DFT results

Task: estimate the r²SCAN+U+rVV10 shifted to the HSE06 gap result for BeFe₂Br₈ (space group P1, No. 1).
Answer: static index of refraction (electronic only) 1.97, electronic dielectric constant 3.89, index of refraction n for 589 nm light 2.11, long-wavelength birefringence 0.140, birefringence value (Δn) at λ = 589 nm 0.204 and Abbe number (νd) 6.8

Task: estimate the r²SCAN shifted to the HSE06 gap result for In₂Cr₂TiS₆ (space group C2/m, No. 12).
Answer: static index of refraction (electronic only) 3.47, electronic dielectric constant 12.0, index of refraction n for 589 nm light 4.27, long-wavelength birefringence 0.184, birefringence value (Δn) at λ = 589 nm 0.577 and absorption threshold for vertical transitions at α = 1 μm⁻¹ 1.08 eV